Computed values

At the DFT (r2SCAN) level, Li3SbO4 (space group Cmmm) shows an enthalpy of formation of -2.0 eV atom⁻¹.
At the DFT (r2SCAN) level, AuFeMn2Te4 (space group P222_1, no. 17) shows an enthalpy of formation of -0.3 eV atom⁻¹.
At the DFT (r2SCAN) level, FeMoP (space group P-62m, no. 189) (nonmagnetic calculation) shows an enthalpy of formation of -0.4 eV atom⁻¹.
At the DFT (r2SCAN) level, stishovite (SiO2) (space group P4_2/mnm, no. 136) (nonmagnetic calculation) shows an enthalpy of formation of -2.9 eV atom⁻¹. In the lab, SiO2 (stishovite, P42/mnm) shows a formation enthalpy of -3.0207 eV/atom (298 K).